Relaxed structures from a DFT study of these cases:
- a Si dangling bond (backed by two O and one Si) with added OH near the interface of SiO2 on Si(111)
- a Si dangling bond (backed by two O and one Si) near the interface of SiO2 on Si(111)

They can include metastable forms and reference structures, such as a clean host or a free molecule. Learned potentials proposed many of the starting structures, and made any amorphous part.

A periodic cell (H6O86Si182), relaxed in r2SCAN:
274
Lattice="11.5491 0 0 0 13.3358 0 -0.2515 0.7446 30.4363" pbc="T T T"
Si 7.609 0.195 0.637
Si 9.534 3.619 0.552
Si 11.434 0.278 0.681
Si 1.953 3.446 0.722
Si 0.027 6.89 0.714
Si 3.744 6.927 0.715
Si 1.849 10.27 0.704
Si 5.603 10.324 0.683
Si 9.585 10.256 0.66
Si 3.777 0.383 0.763
Si 5.668 3.593 0.802
Si 7.612 6.845 0.837
Si 7.588 9.16 1.337
Si 7.64 2.457 1.383
Si 11.454 2.503 1.425
Si 1.845 12.515 1.42
Si 1.891 5.711 1.473
Si 9.606 5.801 1.474
Si 3.747 9.145 1.507
Si 11.489 9.129 1.471
Si 5.669 12.517 1.491
Si 9.538 12.467 1.467
Si 5.65 5.811 1.563
Si 3.815 2.494 1.737
Si 7.614 9.153 3.742
Si 7.641 2.467 3.776
Si 11.468 2.49 3.805
Si 1.869 5.769 3.839
Si 9.583 5.799 3.83
Si 11.474 9.136 3.825
Si 1.844 12.494 3.797
Si 5.687 12.494 3.847
Si 9.544 12.476 3.822
Si 5.678 5.816 3.897
Si 3.77 9.146 3.854
Si 3.788 2.483 4.029
Si 1.82 1.358 4.649
Si 9.551 1.365 4.602
Si 7.635 4.694 4.589
Si 11.485 4.69 4.64
Si 1.846 8.01 4.603
Si 9.531 8.038 4.586
Si 5.708 8.053 4.621
Si 3.756 11.379 4.622
Si 7.616 11.359 4.594
Si 11.474 11.367 4.599
Si 5.738 1.362 4.666
Si 3.774 4.714 4.719
Si 1.831 1.356 7.009
Si 5.725 1.36 7.011
Si 9.55 1.366 6.967
Si 3.778 4.709 7.047
Si 7.637 4.704 6.953
Si 11.484 4.698 6.989
Si 1.852 8.023 6.96
Si 5.71 8.049 6.98
Si 9.543 8.037 6.961
Si 3.767 11.375 6.985
Si 7.627 11.359 6.959
Si 11.471 11.368 6.96
Si 1.836 10.246 7.747
Si 7.639 0.237 7.77
Si 11.453 0.242 7.785
Si 3.776 0.26 7.783
Si 1.845 3.584 7.788
Si 5.723 3.592 7.765
Si 9.549 3.59 7.75
Si 3.78 6.94 7.775
Si 7.624 6.924 7.768
Si 11.474 6.928 7.755
Si 5.699 10.269 7.768
Si 9.55 10.257 7.762
Si 1.851 3.589 10.135
Si 5.733 3.594 10.111
Si 9.553 3.597 10.101
Si -0.06 6.931 10.117
Si 3.783 6.931 10.124
Si 7.626 6.93 10.138
Si 1.832 10.241 10.103
Si 5.705 10.268 10.127
Si 9.555 10.264 10.132
Si 7.632 13.575 10.124
Si 11.451 13.579 10.146
Si 3.779 0.262 10.152
Si -0.09 2.481 10.895
Si 3.8 2.511 10.895
Si 7.648 2.462 10.893
Si 1.863 5.812 10.916
Si 5.694 5.805 10.917
Si 9.565 5.823 10.888
Si -0.087 9.138 10.943
Si 3.768 9.155 10.883
Si 7.631 9.162 10.92
Si 1.838 12.456 10.887
Si 5.706 12.481 10.941
Si 9.526 12.474 10.967
Si -0.082 2.486 13.241
Si 3.817 2.54 13.244
Si 7.666 2.46 13.243
Si 9.587 5.827 13.237
Si 3.765 9.155 13.225
Si 1.831 12.442 13.233
Si 1.88 5.811 13.279
Si 5.69 5.796 13.28
Si -0.097 9.13 13.322
Si 7.637 9.169 13.285
Si 5.705 12.484 13.311
Si 9.502 12.486 13.344
Si 1.884 1.367 13.851
Si 7.666 4.695 13.943
Si 5.717 1.402 14.029
Si -0.051 4.703 14.044
Si 5.695 8.044 13.964
Si 3.763 11.357 14.041
Si 9.573 1.385 14.133
Si 1.869 8.031 14.052
Si 9.51 8.012 14.126
Si 11.428 11.369 14.071
Si 3.772 4.726 14.196
Si 7.589 11.354 14.206
Si 1.922 1.357 16.134
Si 7.699 4.663 16.258
Si 5.685 8.047 16.284
Si 5.714 1.419 16.373
Si -0.011 4.726 16.398
Si 1.889 8.04 16.405
Si 3.733 11.353 16.393
Si 11.37 11.365 16.429
Si 9.607 1.413 16.531
Si 9.468 7.956 16.518
Si 3.776 4.736 16.648
Si 7.546 11.34 16.637
Si 3.792 13.598 17.041
Si 1.757 10.271 17.098
Si 0.069 13.62 17.083
Si 1.821 3.459 17.177
Si 5.807 3.647 17.169
Si 7.449 6.796 17.165
Si -0.046 6.959 17.165
Si 7.603 13.656 17.193
Si 9.623 3.689 17.256
Si 3.847 7.049 17.331
Si 5.55 10.164 17.297
Si 9.49 10.163 17.318
H 3.746 13.638 18.521
O 1.56 2.947 18.735
O 6.932 6.474 18.725
O 1.598 10.26 18.733
O 0.546 13.758 18.668
O 7.407 0.554 18.819
O 6.161 3.876 18.776
O 9.739 3.927 18.894
O 4.142 7.45 18.931
O 5.226 9.868 18.914
O 9.573 9.915 18.966
Si 0.133 6.86 19.483
Si 1.204 1.606 19.563
Si 6.58 5.176 19.661
O 1.299 5.754 19.744
Si 4.53 8.735 19.874
O 10.228 6.323 20.041
O 7.998 11.67 20.033
Si 9.536 4.85 20.224
O 0.593 8.268 20.238
Si 1.596 9.568 20.176
Si 8.027 13.275 20.163
O 2.534 1.06 20.302
Si 8.909 10.379 20.368
O 9.529 13.812 20.363
O 7.941 4.906 20.489
O 3.124 9.188 20.549
O 0.127 1.922 20.721
O 5.321 5.389 20.671
H 1.582 5.638 20.661
O 7.982 9.255 21.059
O 5.523 8.5 21.154
O 1.114 10.671 21.243
Si 10.633 0.924 21.448
O 10.047 10.751 21.432
O 7.191 13.721 21.437
O 10.19 4.205 21.534
O 4.777 1.383 21.552
Si 3.179 1.448 21.721
Si -0.128 11.32 22.034
O -0.155 12.931 21.957
Si 6.706 9.182 22.056
O 2.733 2.949 22.162
H 1.115 7.388 22.216
Si 5.214 5.527 22.28
Si 6.036 0.87 22.411
O 1.331 6.517 22.565
O 6.298 10.659 22.586
O 10.017 1.823 22.655
O 6.658 6.122 22.671
O 3.959 6.452 22.765
Si 10.459 3.382 22.884
O 2.667 13.759 22.875
O 5.142 4.116 23.065
O 0.451 3.429 23.282
O 6.639 2.022 23.353
O 5.561 13.007 23.357
O 7.085 8.438 23.466
Si 2.014 3.37 23.562
Si 2.565 6.296 23.604
O -0.014 10.866 23.566
Si 6.031 11.572 23.891
Si 7.024 6.917 24.016
Si 6.019 3.279 24.131
O 9.714 4.059 24.13
O 2.506 4.78 24.12
Si 2.278 0.689 24.433
O 8.419 6.36 24.646
O 2.369 2.276 24.694
O 0.748 13.604 24.677
O 7.239 4.076 24.794
O 4.815 11.028 24.8
O 2.353 7.193 24.938
O 2.288 10.867 24.94
O 7.336 11.734 24.851
H 9.855 13.078 24.861
O 5.787 6.618 25.046
Si 0.702 10.593 24.976
Si 8.652 4.793 25.066
O 5.049 2.831 25.343
O 0.546 9.037 25.31
O 3.303 13.224 25.389
Si 3.54 11.635 25.589
Si 11.097 13.071 25.628
Si 1.455 7.939 26.061
O 0.013 11.567 26.068
Si 7.542 11.968 26.443
O 9.087 4.672 26.618
Si 5.726 6.255 26.63
O 7.526 13.538 26.823
O 10.919 0.66 26.929
Si 5.09 3.234 26.91
O 0.348 7.116 26.939
O 8.944 11.288 26.888
O 5.798 4.691 27.018
O 2.475 8.581 27.15
O 7.029 7.021 27.156
O 3.754 11.401 27.178
O 4.348 6.773 27.264
O 6.364 11.249 27.255
O 3.626 3.299 27.563
O 5.91 2.11 27.718
O 8.476 2.421 27.794
O 10.928 3.168 27.81
O 10.637 9.363 27.791
Si 7.306 1.344 27.946
O 1.552 1.763 27.908
Si 9.411 3.722 27.889
Si -0.049 1.668 28.034
Si 3.752 8.069 28.003
O 4.904 9.197 28.019
Si 5.023 10.806 27.996
O 9.47 7.042 28.076
Si 10.912 7.772 28.057
Si 9.316 10.264 28.082
O 8.072 9.23 28.247
Si 7.971 7.617 28.286
Si 2.684 2.622 28.676
O 9.203 4.443 29.329
O 9.474 11.104 29.45
O 7.326 14.054 29.434
O 11.07 1.075 29.474
O 0.018 7.59 29.517
O 3.353 7.684 29.509
O 5.072 11.334 29.511
O 3.511 1.565 29.598
O 1.987 3.804 29.563
H 1.616 10.969 29.648
O 7.281 7.206 29.671
H 5.253 4.354 29.756

A periodic cell (H6O86Si182), relaxed in r2SCAN:
274
Lattice="11.5491 0 0 0 13.3358 0 -0.2515 0.7446 30.4363" pbc="T T T"
Si 7.609 0.2 0.636
Si 9.535 3.622 0.553
Si 11.434 0.281 0.681
Si 1.954 3.45 0.723
Si 0.025 6.894 0.72
Si 3.744 6.93 0.725
Si 1.849 10.273 0.706
Si 5.602 10.329 0.683
Si 9.583 10.26 0.661
Si 3.777 0.388 0.765
Si 5.669 3.598 0.804
Si 7.609 6.848 0.838
Si 7.587 9.164 1.338
Si 7.64 2.461 1.384
Si 11.455 2.507 1.426
Si 1.845 12.519 1.42
Si 1.89 5.714 1.478
Si 9.604 5.804 1.475
Si 3.747 9.15 1.511
Si 11.488 9.133 1.473
Si 5.67 12.521 1.492
Si 9.538 12.471 1.468
Si 5.65 5.815 1.57
Si 3.815 2.498 1.739
Si 7.615 9.158 3.742
Si 7.642 2.472 3.776
Si 11.47 2.495 3.806
Si 1.87 5.773 3.842
Si 9.583 5.803 3.831
Si 11.475 9.141 3.826
Si 1.846 12.499 3.798
Si 5.689 12.499 3.848
Si 9.546 12.48 3.822
Si 5.68 5.82 3.902
Si 3.771 9.151 3.856
Si 3.789 2.487 4.03
Si 9.553 1.37 4.601
Si 7.637 4.697 4.592
Si 11.486 4.695 4.642
Si 1.847 8.015 4.604
Si 9.532 8.042 4.587
Si 5.709 8.058 4.623
Si 3.758 11.384 4.623
Si 7.617 11.363 4.594
Si 11.475 11.372 4.599
Si 1.822 1.363 4.65
Si 5.74 1.367 4.667
Si 3.775 4.718 4.721
Si 1.834 1.361 7.01
Si 5.729 1.364 7.012
Si 9.554 1.372 6.965
Si 3.781 4.714 7.048
Si 7.64 4.708 6.955
Si 11.486 4.704 6.991
Si 1.855 8.029 6.96
Si 9.546 8.043 6.961
Si 5.713 8.055 6.981
Si 3.77 11.38 6.986
Si 7.631 11.364 6.959
Si 11.474 11.373 6.96
Si 1.839 10.251 7.747
Si 7.644 0.243 7.769
Si 11.456 0.247 7.784
Si 3.779 0.266 7.784
Si 1.848 3.589 7.79
Si 5.726 3.597 7.766
Si 9.552 3.595 7.752
Si 3.783 6.944 7.774
Si 7.626 6.929 7.768
Si 11.477 6.934 7.756
Si 5.703 10.274 7.768
Si 9.553 10.263 7.763
Si 11.455 0.248 10.145
Si 1.855 3.596 10.138
Si 5.737 3.598 10.111
Si 9.557 3.602 10.102
Si -0.056 6.938 10.118
Si 3.788 6.936 10.122
Si 7.63 6.936 10.137
Si 1.836 10.247 10.103
Si 5.71 10.274 10.127
Si 9.559 10.27 10.133
Si 7.639 13.582 10.122
Si 3.783 0.268 10.152
Si -0.086 2.485 10.894
Si 3.804 2.517 10.896
Si 7.652 2.468 10.893
Si 1.868 5.82 10.917
Si 5.698 5.81 10.916
Si 9.569 5.829 10.886
Si -0.083 9.145 10.945
Si 3.772 9.16 10.88
Si 7.636 9.167 10.922
Si 1.841 12.463 10.886
Si 5.714 12.488 10.936
Si 9.531 12.48 10.969
Si -0.076 2.489 13.239
Si 3.822 2.543 13.244
Si 7.671 2.466 13.244
Si 9.591 5.834 13.234
Si 3.77 9.162 13.22
Si 1.835 12.448 13.232
Si 1.886 5.822 13.282
Si 5.696 5.8 13.278
Si -0.093 9.14 13.324
Si 7.643 9.175 13.287
Si 5.717 12.493 13.304
Si 9.508 12.49 13.347
Si 1.891 1.372 13.853
Si 7.673 4.701 13.944
Si 5.723 1.409 14.032
Si -0.046 4.707 14.033
Si 5.698 8.048 13.959
Si 3.776 11.367 14.023
Si 9.578 1.391 14.134
Si 1.873 8.046 14.057
Si 9.517 8.017 14.128
Si -0.115 11.377 14.08
Si 3.777 4.731 14.192
Si 7.594 11.36 14.209
Si 1.933 1.351 16.137
Si 7.709 4.668 16.259
Si 5.702 8.052 16.278
Si 5.722 1.424 16.377
Si -0.006 4.718 16.383
Si 1.895 8.063 16.412
Si 3.751 11.361 16.367
Si 11.377 11.372 16.44
Si 9.611 1.416 16.532
Si 9.484 7.956 16.522
Si 3.784 4.737 16.643
Si 7.552 11.342 16.641
Si 3.805 13.596 17.044
Si 1.782 10.306 17.105
Si 0.074 13.629 17.091
Si 1.825 3.455 17.167
Si 5.819 3.652 17.173
Si 7.46 6.801 17.166
Si -0.026 6.943 17.156
Si 7.61 13.66 17.2
Si 9.63 3.69 17.257
Si 3.856 7.058 17.311
Si 5.552 10.162 17.29
Si 9.496 10.164 17.323
H 3.753 13.621 18.524
O 1.543 2.986 18.738
O 6.918 6.49 18.721
O 1.705 10.384 18.74
O 0.547 13.79 18.673
O 7.414 0.564 18.824
O 6.18 3.885 18.778
O 9.755 3.929 18.895
O 4.084 7.424 18.944
O 5.205 9.839 18.896
O 9.563 9.909 18.966
Si 0.144 6.927 19.477
Si 1.204 1.637 19.572
Si 6.589 5.189 19.663
H 2.231 6.132 19.829
Si 4.51 8.726 19.876
O 1.316 5.89 20.02
O 10.284 6.311 20.033
O 8.018 11.684 20.028
O 0.546 8.396 20.076
Si 9.558 4.854 20.224
Si 1.605 9.637 20.16
Si 8.032 13.288 20.172
O 2.545 1.101 20.294
O 9.524 0.514 20.38
Si 8.912 10.383 20.372
O 7.962 4.94 20.477
O 3.107 9.178 20.55
O 0.135 1.935 20.738
O 5.324 5.389 20.668
O 5.515 8.497 21.145
O 7.97 9.266 21.055
O 1.123 10.726 21.237
O 10.054 10.747 21.431
O 7.183 13.709 21.443
Si 10.634 0.943 21.468
O 10.195 4.213 21.54
O 4.778 1.386 21.561
Si 3.18 1.464 21.727
H 1.29 6.312 21.797
Si -0.13 11.328 22.044
O -0.176 12.94 21.976
Si 6.694 9.184 22.053
O 2.745 2.959 22.182
Si 5.203 5.52 22.282
Si 6.034 0.865 22.421
O 6.283 10.661 22.582
O 10.038 1.846 22.68
O 6.644 6.127 22.672
O 3.932 6.428 22.743
O 1.294 6.672 22.7
Si 10.478 3.407 22.899
O 2.656 13.764 22.866
O 5.157 4.102 23.055
O 0.47 3.476 23.291
O 6.647 2.011 23.363
O 5.551 13.003 23.364
O 7.072 8.441 23.462
Si 2.033 3.385 23.585
Si 2.552 6.297 23.631
O -0.015 10.863 23.57
Si 6.023 11.567 23.894
Si 7.01 6.922 24.017
Si 6.026 3.274 24.132
O 9.725 4.085 24.138
O 2.557 4.774 24.164
Si 2.269 0.684 24.428
O 2.36 2.268 24.703
O 8.404 6.37 24.651
O 0.741 13.596 24.673
O 7.245 4.074 24.793
O 4.812 11.02 24.805
O 2.285 10.857 24.942
O 7.33 11.73 24.851
H 9.85 13.07 24.869
O 5.774 6.624 25.047
O 2.372 7.171 24.987
Si 0.699 10.579 24.979
Si 8.65 4.806 25.07
O 5.052 2.832 25.342
O 0.543 9.029 25.328
O 3.297 13.217 25.379
Si 3.533 11.628 25.589
Si 11.096 13.061 25.63
Si 1.454 7.931 26.075
O 0.012 11.559 26.07
Si 7.537 11.967 26.443
O 9.082 4.68 26.624
Si 5.718 6.261 26.632
O 7.521 13.537 26.823
Si 5.088 3.238 26.908
O 8.939 11.288 26.891
O 10.923 13.989 26.931
O 5.795 4.695 27.016
O 0.342 7.11 26.954
O 7.024 7.026 27.156
O 2.463 8.583 27.174
O 3.749 11.405 27.18
O 4.346 6.777 27.278
O 6.359 11.25 27.257
O 3.624 3.301 27.563
O 5.909 2.115 27.719
O 8.475 2.422 27.79
O 10.926 3.167 27.805
O 10.63 9.363 27.8
Si 7.304 1.347 27.944
O 1.551 1.764 27.914
Si 9.41 3.723 27.887
Si -0.05 1.667 28.032
Si 3.746 8.072 28.013
O 4.897 9.202 28.03
Si 5.017 10.81 27.998
O 9.462 7.044 28.088
Si 10.907 7.771 28.065
Si 9.31 10.265 28.085
Si 7.964 7.62 28.289
O 8.065 9.233 28.255
Si 2.684 2.626 28.676
O 9.206 4.44 29.331
O 7.325 0.723 29.434
O 11.066 1.08 29.475
O 0.014 7.592 29.526
O 3.354 7.683 29.522
O 9.469 11.109 29.452
O 5.069 11.342 29.513
O 3.513 1.571 29.601
O 1.988 3.809 29.565
O 7.271 7.208 29.674
H 1.617 10.971 29.65
H 5.254 4.361 29.759

A periodic cell (H6O86Si182), relaxed in r2SCAN:
274
Lattice="11.5491 0 0 0 13.3358 0 -0.2515 0.7446 30.4363" pbc="T T T"
Si 9.539 3.623 0.548
Si 7.611 0.201 0.632
Si 11.436 0.282 0.677
Si 1.955 3.451 0.719
Si 0.028 6.897 0.718
Si 3.747 6.931 0.718
Si 1.851 10.275 0.701
Si 5.605 10.331 0.68
Si 9.586 10.261 0.657
Si 3.78 0.389 0.76
Si 5.671 3.599 0.798
Si 7.612 6.851 0.834
Si 7.589 9.166 1.334
Si 7.643 2.462 1.379
Si 11.457 2.508 1.422
Si 1.848 12.521 1.415
Si 1.893 5.715 1.472
Si 9.606 5.806 1.47
Si 11.491 9.136 1.47
Si 3.749 9.151 1.504
Si 5.672 12.523 1.488
Si 9.54 12.472 1.463
Si 5.653 5.816 1.563
Si 3.817 2.499 1.733
Si 7.617 9.159 3.738
Si 7.644 2.473 3.771
Si 11.472 2.495 3.802
Si 1.872 5.774 3.837
Si 9.585 5.804 3.827
Si 11.477 9.142 3.823
Si 1.848 12.5 3.793
Si 5.691 12.501 3.844
Si 9.547 12.481 3.818
Si 5.682 5.822 3.896
Si 3.773 9.152 3.851
Si 3.791 2.489 4.025
Si 1.824 1.364 4.645
Si 9.554 1.371 4.597
Si 7.639 4.699 4.587
Si 11.488 4.696 4.636
Si 1.849 8.016 4.6
Si 9.534 8.044 4.582
Si 5.711 8.059 4.618
Si 3.76 11.385 4.618
Si 7.619 11.365 4.59
Si 11.477 11.374 4.595
Si 5.742 1.368 4.662
Si 3.777 4.719 4.716
Si 7.641 4.709 6.95
Si 1.835 1.362 7.005
Si 5.73 1.366 7.007
Si 9.555 1.372 6.961
Si 3.783 4.715 7.044
Si 11.488 4.705 6.986
Si 1.857 8.03 6.956
Si 9.547 8.044 6.957
Si 5.715 8.056 6.976
Si 3.771 11.381 6.98
Si 7.632 11.365 6.955
Si 11.476 11.375 6.956
Si 9.554 3.596 7.746
Si 1.84 10.252 7.742
Si 7.644 0.244 7.765
Si 11.457 0.248 7.78
Si 3.781 0.267 7.779
Si 1.849 3.59 7.785
Si 5.728 3.598 7.761
Si 3.784 6.946 7.77
Si 7.628 6.93 7.763
Si 11.479 6.935 7.751
Si 5.703 10.275 7.763
Si 9.555 10.264 7.758
Si 11.456 0.249 10.14
Si 3.784 0.269 10.148
Si 1.857 3.596 10.133
Si 5.738 3.6 10.107
Si 9.558 3.603 10.096
Si -0.054 6.938 10.112
Si 3.788 6.937 10.118
Si 7.631 6.937 10.132
Si 1.838 10.248 10.098
Si 5.709 10.275 10.122
Si 9.561 10.271 10.128
Si 7.638 13.582 10.118
Si -0.085 2.486 10.889
Si 3.805 2.518 10.892
Si 7.653 2.468 10.888
Si 1.869 5.821 10.913
Si 5.699 5.812 10.912
Si 9.57 5.83 10.881
Si -0.081 9.146 10.94
Si 3.773 9.162 10.878
Si 7.636 9.169 10.914
Si 1.843 12.463 10.882
Si 5.713 12.488 10.933
Si 9.532 12.481 10.963
Si -0.075 2.49 13.233
Si 3.823 2.546 13.24
Si 7.672 2.466 13.238
Si 9.592 5.835 13.228
Si 3.771 9.161 13.219
Si 1.837 12.449 13.229
Si 1.887 5.821 13.277
Si 5.696 5.803 13.274
Si -0.09 9.139 13.319
Si 7.642 9.177 13.277
Si 5.714 12.492 13.302
Si 9.509 12.492 13.341
Si 1.891 1.374 13.848
Si 7.673 4.701 13.935
Si 5.723 1.409 14.025
Si -0.045 4.708 14.03
Si 5.701 8.051 13.958
Si 3.773 11.365 14.028
Si 9.579 1.392 14.128
Si 1.875 8.042 14.055
Si 9.515 8.02 14.115
Si -0.114 11.376 14.07
Si 3.778 4.733 14.191
Si 7.594 11.362 14.2
Si 1.929 1.362 16.132
Si 7.707 4.669 16.249
Si 5.688 8.052 16.277
Si 5.721 1.423 16.369
Si -0.006 4.726 16.38
Si 1.89 8.051 16.411
Si 3.743 11.359 16.376
Si 11.378 11.372 16.429
Si 9.613 1.42 16.527
Si 9.473 7.961 16.505
Si 3.782 4.741 16.642
Si 7.55 11.345 16.63
Si 3.8 13.6 17.035
Si -0.046 6.953 17.146
Si 1.771 10.29 17.101
Si 0.075 13.628 17.082
Si 1.826 3.466 17.169
Si 5.815 3.652 17.16
Si 9.631 3.696 17.248
Si 7.455 6.803 17.154
Si 7.611 13.661 17.19
Si 3.851 7.052 17.325
Si 5.553 10.167 17.291
Si 9.494 10.168 17.309
H 3.754 13.632 18.515
O 1.551 2.968 18.73
O 6.946 6.48 18.716
O 1.657 10.332 18.735
O 0.546 13.777 18.669
O 7.42 0.561 18.816
O 6.176 3.88 18.767
O 9.758 3.941 18.886
O 4.16 7.446 18.923
O 5.226 9.871 18.906
O 9.565 9.917 18.954
Si 0.135 6.897 19.461
Si 1.209 1.625 19.56
Si 6.594 5.181 19.65
O 1.325 5.828 19.766
Si 4.529 8.736 19.866
O 10.24 6.339 20.039
O 8.013 11.681 20.035
O 0.545 8.344 20.132
Si 9.551 4.865 20.213
Si 1.601 9.59 20.16
Si 8.035 13.286 20.164
O 2.546 1.087 20.291
O 9.531 0.502 20.375
Si 8.917 10.383 20.361
O 7.955 4.913 20.48
O 3.119 9.175 20.534
O 0.142 1.93 20.731
O 5.335 5.389 20.661
H 1.661 5.859 20.672
O 5.525 8.505 21.147
O 7.986 9.262 21.055
O 1.131 10.692 21.237
O 10.061 10.747 21.421
O 7.19 13.723 21.434
Si 10.645 0.933 21.455
O 10.201 4.225 21.532
O 4.782 1.395 21.558
Si 3.183 1.461 21.717
Si 6.707 9.187 22.047
Si -0.118 11.32 22.027
O -0.157 12.933 21.963
O 2.74 2.958 22.171
Si 5.227 5.519 22.268
Si 6.038 0.87 22.412
O 1.437 6.634 22.53
O 6.299 10.662 22.582
O 10.049 1.839 22.669
O 6.665 6.122 22.668
O 3.965 6.436 22.752
H 0.555 6.858 22.839
Si 10.475 3.402 22.881
O 2.662 13.767 22.864
O 5.16 4.107 23.051
O 0.466 3.5 23.282
O 6.649 2.013 23.363
O 5.556 13.005 23.353
O 7.086 8.441 23.458
Si 2.028 3.383 23.57
Si 2.598 6.295 23.625
O -0.011 10.858 23.559
Si 6.031 11.572 23.887
Si 7.023 6.922 24.011
Si 6.026 3.276 24.128
O 9.723 4.083 24.123
O 2.55 4.777 24.15
Si 2.271 0.686 24.423
O 8.419 6.367 24.644
O 2.35 2.273 24.694
O 0.744 13.592 24.667
O 7.245 4.075 24.793
O 4.817 11.027 24.798
O 7.336 11.739 24.846
O 2.291 10.858 24.94
H 9.852 13.071 24.862
O 5.786 6.622 25.04
O 2.348 7.169 24.967
Si 0.704 10.585 24.967
Si 8.653 4.8 25.064
O 5.047 2.839 25.337
O 0.551 9.025 25.302
O 3.299 13.222 25.376
Si 3.54 11.634 25.584
Si 11.097 13.06 25.624
Si 1.458 7.941 26.077
O 0.012 11.556 26.06
Si 7.543 11.974 26.439
O 9.093 4.679 26.615
Si 5.725 6.261 26.626
O 7.527 13.544 26.818
Si 5.088 3.24 26.904
O 0.346 7.119 26.947
O 8.944 11.294 26.885
O 10.927 13.986 26.926
O 5.796 4.697 27.013
O 7.031 7.026 27.15
O 2.476 8.591 27.16
O 3.755 11.407 27.174
O 4.349 6.784 27.259
O 6.365 11.257 27.252
O 3.624 3.304 27.557
O 5.91 2.116 27.711
O 8.475 2.428 27.787
O 10.93 3.164 27.796
O 10.634 9.367 27.787
Si 7.305 1.351 27.941
O 1.555 1.763 27.906
Si 9.415 3.724 27.884
Si -0.046 1.665 28.028
Si 3.757 8.076 28.007
O 4.907 9.206 28.02
Si 5.024 10.816 27.994
O 9.467 7.047 28.08
Si 10.909 7.777 28.063
Si 9.314 10.27 28.079
O 8.07 9.236 28.243
Si 7.968 7.624 28.285
Si 2.685 2.626 28.672
O 9.214 4.445 29.324
O 7.326 0.725 29.428
O 9.474 11.109 29.447
O 11.069 1.079 29.469
O 0.018 7.599 29.52
O 3.36 7.685 29.511
O 5.073 11.344 29.509
O 3.516 1.572 29.594
O 1.987 3.809 29.559
H 1.618 10.972 29.645
O 7.274 7.213 29.667
H 5.255 4.361 29.752
